Calculated properties

HSE06 predicts that Cu8Au(BC4N4)7(CN)4 (P-42m) has a computed Eg of 2.92 eV.
HSE06 gives Er2CO (C2/c) (remark: 4f levels left out) a computed Eg of 0.08 eV.
HSE06 gives Zr7TaO16 (P1) a computed Eg of 1.03 eV.
HSE06 gives AgAsO2 (Pbca) a computed Eg of 3.34 eV.